DFT results

At the DFT (PBEsol) level, Cd$_{2}$HgMg$_{2}$S$_{4}$Se [Imm2, No. 44] (remark: doubtful: the cell and its end members may not have kept one structure) shows an enthalpy of mixing ΔH$_{mix}$ from the Imm2 end members Cd$_{3}$Mg$_{2}$S$_{4}$Se and Hg$_{3}$Mg$_{2}$S$_{4}$Se of 3.237 meV/atom.